Simulation summary

[transition-state theory on optB88-vdW//r2SCAN+rVV10] model of the native oxide film on cobalt, wurtzite CoO(0001) with bridging OH at a surface density of 5.7 nm⁻², reaction O-H* + Ru(tmm)(CO)3 → O-Ru(CO)3(tmm·H)* (Ru(tmm)(CO)3 = tricarbonyl(trimethylenemethane)ruthenium) at a full inhibitor layer of acetic acid (bound by AcOH + OH* → C2H3O2* + H2O; 5.7 per nm²), less one molecule per cell,, in-plane cell area 1.40 nm², pressure of the gas 10 Pa (remark: not checked against measurements; a higher saddle may lie on the way; an unconfirmed saddle; other bonds change too; this method nearly closes the oxide's gap; with estimated vibrations): log₁₀ of the net reaction rate per surface site (s⁻¹) at 150 °C, side reactions ignored = -8.8, log₁₀ of the net reaction rate per surface site (s⁻¹) at 250 °C, side reactions ignored = -7.3, log₁₀ of the net reaction rate per surface site (s⁻¹) at 350 °C, side reactions ignored = -6.4
[transition-state theory on r2SCAN+rVV10] a-Ta2O5 slab with 4.7 surface OH per nm², reaction Mo(PhEt)2 → Mo(PhEt)* + PhEt (Mo(PhEt)2 = bis(ethylbenzene)molybdenum), in-plane cell area 1.27 nm², pressure of the gas 10 Pa (remark: this method missed its lab check on sticking probabilities; a lower path may exist; crowded by its periodic images; from a constrained structure, not a true saddle; one patch of a glass that a learned potential made; the slab has a lower form; with estimated vibrations): log₁₀ of the net reaction rate per surface site (s⁻¹) at 150 °C, side reactions ignored = -17.5, log₁₀ of the net reaction rate per surface site (s⁻¹) at 250 °C, side reactions ignored = -13.8, log₁₀ of the net reaction rate per surface site (s⁻¹) at 350 °C, side reactions ignored = -11.9, log₁₀ of the net reaction rate per surface site (s⁻¹) at 450 °C, side reactions ignored = -10.5
[transition-state theory on ωB97M-V//r2SCAN+rVV10] a-SiO2 slab with 4.1 surface OH per nm², reaction O-[C4H12NSi]* + Ta(NMe2)5 → O-Ta(NMe2)4* + [C4H12NSi]NMe2 (Ta(NMe2)5 = pentakis(dimethylamido)tantalum) at a full inhibitor layer of bis(dimethylamino)dimethylsilane (bound by SiMe2(NMe2)2 + H* → SiC4H12N* + C2H7N; 2.1 per nm²), in-plane cell area 1.45 nm², pressure of the gas 10 Pa (remark: not checked against measurements; a higher saddle may lie on the way; an unconfirmed saddle; one patch of a glass that a learned potential made; the slab has a lower form; with estimated vibrations): log₁₀ of the net reaction rate per surface site (s⁻¹) at 150 °C, side reactions ignored = -34.9, log₁₀ of the net reaction rate per surface site (s⁻¹) at 250 °C, side reactions ignored = -29.4, log₁₀ of the net reaction rate per surface site (s⁻¹) at 350 °C, side reactions ignored = -25.6
[transition-state theory on HSE06-D3(BJ)//r2SCAN+rVV10] a-Al2O3 slab with 7.2 surface OH per nm², reaction MoOF4 → MoOF3* + F* at a full inhibitor layer of aniline (bound by aniline + OH* → C6H6N* + H2O; 4.5 per nm²), in-plane cell area 1.11 nm², pressure of the gas 10 Pa (remark: not checked against measurements; from a constrained structure, not a true saddle; in the adsorbed product the ligand only bridges to the surface; one patch of a glass that a learned potential made; the product can fall back, so it assumes a further step that takes 1 s; the slab has a lower form; the top may be a constrained point on the way into the layer; with estimated vibrations): log₁₀ of the net reaction rate per surface site (s⁻¹) at 250 °C, side reactions ignored = -14.6, log₁₀ of the net reaction rate per surface site (s⁻¹) at 400 °C, side reactions ignored = -14.5, log₁₀ of the net reaction rate per surface site (s⁻¹) at 550 °C, side reactions ignored = -14.4
[transition-state theory on rev-vdW-DF2//r2SCAN+rVV10] a-Si3N4 with 4.3 NH2/nm² and 4.3 NH/nm², reaction [C2H3O2]* + Ru(tmm)(CO)3 → [C2H3O2]Ru(tmm)(CO)2* + CO (Ru(tmm)(CO)3 = tricarbonyl(trimethylenemethane)ruthenium) at a full inhibitor layer of acetic acid (bound by AcOH + NH2* → C2H3O2* + NH3; 4.3 per nm²), in-plane cell area 1.16 nm², pressure of the gas 10 Pa (remark: not checked against measurements; an unconfirmed saddle; its edge-sharing tetrahedra may be unusually reactive; one patch of a glass that a learned potential made; the slab has a lower form; with estimated vibrations): log₁₀ of the net reaction rate per surface site (s⁻¹) at 150 °C, side reactions ignored = -17.2, log₁₀ of the net reaction rate per surface site (s⁻¹) at 250 °C, side reactions ignored = -13.9, log₁₀ of the net reaction rate per surface site (s⁻¹) at 350 °C, side reactions ignored = -11.7
[transition-state theory on optB88-vdW//r2SCAN+rVV10] W(110) (clean surface), reaction [C4H10O3P]H* + MoO2Cl2 → [C4H10O3P]MoOCl2(OH)* at a full inhibitor layer of butylphosphonic acid (bound by BuPO3H2 → PC4H10O3* + ½ H2; 5.4 per nm²), in-plane cell area 1.48 nm², pressure of the gas 10 Pa (remark: not checked against measurements; the adsorbed precursor is ionized, so this holds only at about one per cell; the product can fall back, so it assumes a further step that takes 1 s; with estimated vibrations): log₁₀ of the net reaction rate per surface site (s⁻¹) at 250 °C, side reactions ignored = -10.1, log₁₀ of the net reaction rate per surface site (s⁻¹) at 400 °C, side reactions ignored = -11.0, log₁₀ of the net reaction rate per surface site (s⁻¹) at 550 °C, side reactions ignored = -11.5
[transition-state theory on optB88-vdW//r2SCAN+rVV10] Ru(0001) (clean surface), reaction [C4H9S]* + SiH3(NiPr2) → NiPr2* + [C4H9S]SiH3 (SiH3(NiPr2) = (diisopropylamino)silane) at a full inhibitor layer of butanethiol (bound by BuSH → C4H9S* + ½ H2; 5.7 per nm²), in-plane cell area 1.57 nm², pressure of the gas 10 Pa (remark: not checked against measurements; from a constrained structure, not a true saddle; the final products' energy is unknown; with estimated vibrations): log₁₀ of the net reaction rate per surface site (s⁻¹) at 150 °C, side reactions ignored = -75.2, log₁₀ of the net reaction rate per surface site (s⁻¹) at 250 °C, side reactions ignored = -61.0, log₁₀ of the net reaction rate per surface site (s⁻¹) at 350 °C, side reactions ignored = -51.3
[transition-state theory on optB88-vdW//r2SCAN+rVV10] clean (100) surface of TiN, reaction [C2H3O2]* + Zr(NMe2)4 → NMe2* + [C2H3O2]Zr(NMe2)3* (Zr(NMe2)4 = tetrakis(dimethylamido)zirconium) at a full inhibitor layer of acetic acid (bound by AcOH → C2H3O2* + ½ H2; 5.6 per nm²), less one molecule per cell,, in-plane cell area 1.78 nm², pressure of the gas 10 Pa (remark: not checked against measurements; from a constrained structure, not a true saddle; its electronic state is in doubt; the product can fall back, so it assumes a further step that takes 1 s; the top may be a constrained point on the way into the layer; with estimated vibrations): log₁₀ of the net reaction rate per surface site (s⁻¹) at 150 °C, side reactions ignored = -12.8, log₁₀ of the net reaction rate per surface site (s⁻¹) at 250 °C, side reactions ignored = -13.6, log₁₀ of the net reaction rate per surface site (s⁻¹) at 350 °C, side reactions ignored = -14.7
[transition-state theory on r2SCAN+rVV10] Cu(111) (clean surface), reaction Hf(NO3)4 → HfN4O12* (with its ring open) at a full inhibitor layer of butanethiol (bound by BuSH → C4H9S* + ½ H2; 6.1 per nm²), less one molecule per cell,, in-plane cell area 1.48 nm², pressure of the gas 10 Pa (remark: not checked against measurements; from a constrained structure, not a true saddle; the adsorbed precursor is ionized, so this holds only at about one per cell; the inhibitors move aside, over an unknown barrier; the top may be a constrained point on the way into the layer; with estimated vibrations): log₁₀ of the net reaction rate per surface site (s⁻¹) at 150 °C, side reactions ignored = -9.8, log₁₀ of the net reaction rate per surface site (s⁻¹) at 250 °C, side reactions ignored = -8.0, log₁₀ of the net reaction rate per surface site (s⁻¹) at 350 °C, side reactions ignored = -6.8
[transition-state theory on HSE06-D3(BJ)//r2SCAN+rVV10] amorphous TiO2 with 4.1 OH per nm², reaction O-H* + MoOCl4 → O-MoOCl3* + HCl, 1.46 nm² cell, gas at 10 Pa (remark: r2SCAN+rVV10 missed its lab check on sticking probabilities; a lower path may exist; one patch of a glass that a learned potential made; with estimated vibrations): log₁₀ of the net reaction rate per surface site (s⁻¹) at 150 °C, side reactions ignored = 4.2, log₁₀ of the net reaction rate per surface site (s⁻¹) at 250 °C, side reactions ignored = 4.1, log₁₀ of the net reaction rate per surface site (s⁻¹) at 350 °C, side reactions ignored = 4.0, log₁₀ of the net reaction rate per surface site (s⁻¹) at 450 °C, side reactions ignored = 3.7
[transition-state theory on r2SCAN+rVV10] bare Mo(110), reaction [C2H5O]* + MoO2Cl2 → Cl* + [C2H5O]MoO2Cl* at a full inhibitor layer of ethanol (bound by EtOH → C2H5O* + ½ H2; 5.9 per nm²), 1.54 nm² cell, gas at 10 Pa (remark: not checked against measurements; from a constrained structure, not a true saddle; other bonds change too; the adsorbed precursor is ionized, so this holds only at about one per cell; the separated products may be too high; the top may be a constrained point on the way into the layer; with estimated vibrations): log₁₀ of the net reaction rate per surface site (s⁻¹) at 250 °C, side reactions ignored = 4.2, log₁₀ of the net reaction rate per surface site (s⁻¹) at 400 °C, side reactions ignored = 3.7, log₁₀ of the net reaction rate per surface site (s⁻¹) at 550 °C, side reactions ignored = 3.1
[transition-state theory on HSE06-D3(BJ)//r2SCAN+rVV10] Si(100) (2×1) reconstructed surface with every dimer atom capped by one H, reaction Si-H* + hexyne → Si-(hexyne·H)* (hexyne = 3-hexyne), in-plane cell area 1.18 nm², pressure of the gas 10 Pa (remark: r2SCAN+rVV10 missed its lab check on sticking probabilities; a higher saddle may lie on the way; an unconfirmed saddle): log₁₀ of the net reaction rate per surface site (s⁻¹) at 150 °C, side reactions ignored = -10.9, log₁₀ of the net reaction rate per surface site (s⁻¹) at 250 °C, side reactions ignored = -8.9, log₁₀ of the net reaction rate per surface site (s⁻¹) at 350 °C, side reactions ignored = -7.6, log₁₀ of the net reaction rate per surface site (s⁻¹) at 450 °C, side reactions ignored = -6.7
[transition-state theory on HSE06-D3(BJ)//r2SCAN+rVV10] amorphous HfO2 with 6.7 OH per nm², reaction O-H* + Hf(NMe2)4 → O-Hf(NMe2)3* + HNMe2 (Hf(NMe2)4 = tetrakis(dimethylamido)hafnium) at a full inhibitor layer of hexafluoroacetylacetone (enol) (bound by Hhfac + OH* → C5HO2F6* + H2O; 2.5 per nm²), 1.19 nm² cell, gas at 10 Pa (remark: not checked against measurements; a surface atom is drawn up, over an unknown barrier; an unconfirmed saddle; one patch of a glass that a learned potential made; with estimated vibrations): log₁₀ of the net reaction rate per surface site (s⁻¹) at 150 °C, side reactions ignored = -28.6, log₁₀ of the net reaction rate per surface site (s⁻¹) at 250 °C, side reactions ignored = -24.2, log₁₀ of the net reaction rate per surface site (s⁻¹) at 350 °C, side reactions ignored = -21.2
[transition-state theory on HSE06-D3(BJ)//r2SCAN+rVV10] AlN(0001) with θ(NH2) = 0.75 and θ(NH3) = 0.25 per top-layer Al atom, reaction N-H* + hexyne → N-(hexyne·H)* (hexyne = 3-hexyne), in-plane cell area 1.00 nm², pressure of the gas 10 Pa (remark: r2SCAN+rVV10 missed its lab check on sticking probabilities; a higher saddle may lie on the way; a lower path may exist; the polar slab has an unscreened field; the product can fall back, so it assumes a further step that takes 1 s): log₁₀ of the net reaction rate per surface site (s⁻¹) at 150 °C, side reactions ignored = -18.8, log₁₀ of the net reaction rate per surface site (s⁻¹) at 250 °C, side reactions ignored = -15.4, log₁₀ of the net reaction rate per surface site (s⁻¹) at 350 °C, side reactions ignored = -13.2, log₁₀ of the net reaction rate per surface site (s⁻¹) at 450 °C, side reactions ignored = -12.1
[transition-state theory on ωB97M-V//r2SCAN+rVV10] hydroxylated monoclinic ZrO2(-111) with 4.5 bridging OH nm⁻², reaction MoCp2H2 → MoH(C5H5)2* + H* (MoCp2H2 = bis(cyclopentadienyl)dihydridomolybdenum), in-plane cell area 1.33 nm², pressure of the gas 10 Pa (remark: r2SCAN+rVV10 missed its lab check on sticking probabilities; includes a rearrangement of the surface; the product can fall back, so it assumes a further step that takes 1 s; with estimated vibrations): log₁₀ of the net reaction rate per surface site (s⁻¹) at 150 °C, side reactions ignored = -18.3, log₁₀ of the net reaction rate per surface site (s⁻¹) at 250 °C, side reactions ignored = -14.9, log₁₀ of the net reaction rate per surface site (s⁻¹) at 350 °C, side reactions ignored = -13.0, log₁₀ of the net reaction rate per surface site (s⁻¹) at 450 °C, side reactions ignored = -12.9